DFT results

S_Si–H complex near the Si(001)/SiO2 interface, 4.0 Å into the Si from interface 1; DFT-HSE06 (remark: one site in one model; not checked against measurements); E_b (positive if bound) vs. H_i at a depth of 7.1 Å in Si, at E_F = E_v(Si) 1.33 eV; H binding energy referenced to an interstitial site 7.1 Å inside the Si (Fermi level at the center of the Si bandgap, positive if favorable) 2.06 eV; E_b (relative to H_i at 7.1 Å depth in Si, E_F = E_C of Si, positive if bound) 1.74 eV